Simulation summary

the gas-phase dissociative ionization e⁻ + SnMe3(acac) → SnMe2(acac) + CH3⁺ + 2 e⁻, acac: acetylacetonato | B2GP-PLYP-D3(BJ)//ωB97X-D3(BJ) (remark: not checked against measurements) | thermochemical threshold energy at 0 K: 12.54 eV